Simulation summary

Crystal, Symmetry, Functional, Net moment per magnetic atom with spins free to turn [μB]
F12 Mn7 S1, "P1, No. 1", r2SCAN+U+rVV10, 0.71